We ran dielectric-dependent range-separated hybrid r2SCAN on Se atom adsorbed on the surface of a freestanding 1T-SnSe2 monolayer (remark: such values missed their lab check) and found that its transition level above valence band (+2/0) is 0.79 eV, its transition level below conduction band (+2/0) is 1.57 eV and its transition level relative to the vacuum level (+2/0) is -6.26 eV.
When the Co interstitial (Co(i)) in gallium nitride (total spin moment of 3 μB in the +2 charge state and 2 μB in the +1 charge state) is calculated with HISS (remark: this method missed its lab check), the transition level above valence band (+2/+1) is 1.40 eV and the transition level below conduction band (+2/+1) is 2.66 eV.
When Sn on Ge's site in rutile GeO2 (P42/mnm) is calculated with DD-RSH-CAM (remark: a charge may not be stable; the host's gap may be too wide), the transition level above valence band (+2/0) is 0.08 eV and the transition level below conduction band (+2/0) is 5.16 eV.
We ran HSE06 on Gd replacing Si (Gd(Si)) in tetragonal ordered Ge0.25Si0.75 (#115) (ordered alloy, 2g site coordinated by 2 Si and 2 Ge, mean distance 2.38 Å) (remark: a charge may not be stable; this method missed its lab check; 4f levels left out) and found that its transition level above valence band (+1/0) is 0.21 eV, its transition level below conduction band (+1/0) is 0.71 eV, its transition level above valence band (0/-1) is 0.44 eV and its transition level below conduction band (0/-1) is 0.48 eV.